Computed values

crystal & system & functional & remark & zero phonon line (hole capture at charge -1) [eV] & relaxation energy (hole capture at charge -1) [eV] & emission width at 300 K (hole capture at charge -1) [eV] \\
\hline
cubic Sc2O3 & interstitial Ag atom (Ag_{i}) & r2SCAN with HSE06 band edges & a lower state may be missing; the guest may have taken a host atom's site & 4.37 & 1.70 & 0.76 \\